| Formula | Space group | Functional | Remark | E_mix (ref. CsNaTiO3 and RbNaTiO3, both Cmcm) [meV per atom] |
|---|---|---|---|---|
| CsRbNa2Ti2O6 | Amm2 | SCAN | doubtful: it includes the strain energy of another functional's geometry | 3.020 |